Simulation summary

Task: estimate the DFT-PBE result for the (100) face of Au2SnTe3 in Imm2 (9.1 Å film) (remark: doubtful: it includes the strain energy of another functional's geometry).
Answer: surface energy σ 0.21 J/m²

Q: What does DFT-PBE give for a Co atom occupying a Fe lattice site in oP10-iron tetraboride (1 in 8)?
A: The unit cell dimension a is 4.536 Å, the unit-cell parameter b is 5.286 Å, the c-axis lattice parameter is 2.995 Å, the average distance from the dopant site to its 12 nearest neighbors is 2.152 Å and the volume change per atom is 0.048 %.

Task: estimate the PBE+D3(BJ) result for the (0001) face of β-silicon nitride (5.8 Å film).
Answer: conduction band minimum below the vacuum level 3.62 eV
Experimentally, Si3N4 (amorphous) has an electron affinity of 2.1 eV.

Q: What does DFT-PBEsol give for an O atom occupying a N lattice site (site 2 of 3) in ordered Hf0.2Ti0.8N in R-3m (1 in 20)?
A: The average DOS within approximately ±0.4 eV of the Fermi level is 0.389 states/eV per atom.

Q: What does PET-OMat-S (machine-learned potential) give for a Sb atom occupying a Pb lattice site in PbSn2SSe2 in P3m1 (1 in 4)?
A: The energy of substitution is 1.00 eV.

Task: estimate the DFT-PBE result for the (100) surface of ZrGe2SiO8 in Cmmm (9.3 Å film) (remark: doubtful: it includes the strain energy of another functional's geometry).
Answer: surface energy σ 0.76 J/m²

Q: What does DFT-PBEsol give for PbHg2SeTe2 in Cm?
A: The formation enthalpy is -0.20 eV atom⁻¹.

Q: What does DFT-r2SCAN give for ordered In0.625Ga0.375P0.375Sb0.625 in Pm?
A: The formation enthalpy is -0.23 eV atom⁻¹.

Q: What does PET-OMat-S (machine-learned potential) give for the (11-20) face of ordered AlP0.2As0.8 in R3m (8.0 Å film)?
A: The surface energy σ is 0.72 J/m².

Q: What does DFT-PBEsol give for the (110) face of Ti2ZnSi in Pmmm (4.5 Å film)?
A: The surface energy σ is 1.81 J/m².

Q: What does vdW-DF-cx give for a free-standing 2D crystal of PbBrI in R3m (1 layer) (remark: doubtful)?
A: The E_vac − E_VBM is 6.43 eV.

Task: estimate the r2SCAN+D3(BJ) result for a F atom occupying a B lattice site (9-fold site) in Ta3B4 in Immm (1 in 20).
Answer: average DOS within approximately ±0.4 eV of the Fermi level 0.248 states/eV per atom

Q: What does DFT (LDA) give for the (11-20) surface of Y2Ni2SiTe in R3m (4.3 Å film)?
A: The surface energy σ is 1.38 J/m².

Q: What does WC give for Te3Se5 in Pm-3m (remark: doubtful: it includes the strain energy of another functional's geometry)?
A: The ΔH_mix from the Pm-3m end members Te and Se is -4.293 meV/atom.

Task: estimate the rev-vdW-DF2 result for a Nb atom occupying a W lattice site (site 1 of 3) in ordered W0.75Mo0.25Se1.5Te0.5 in P3m1 (1 in 9).
Answer: calculated electronic gap between occupied and empty levels 0.000 eV

Q: What does DFT-PBE give for the (110) surface of VCo2Si in Fm-3m (8.0 Å film)?
A: The net spin moment is 0.27 μB per atom.